DFT results

Formula & Space group & Case & Functional & Result \\
\hline
yttrium lutetium vanadium selenide YLuV$_2$Se$_8$ & I$\bar{4}$ & (001) in-plane biaxial strain of +1.5%, no out-of-plane cell relaxation & r2SCAN meta-GGA & lowest zone-center optical phonon frequency (negative if imaginary) 48.52 cm⁻¹ \\
cadmium magnesium zinc selenide Cd$_2$Mg$_2$ZnSe$_5$ & R3m & - & HSE06 hybrid DFT & calculated band gap 2.0 eV \\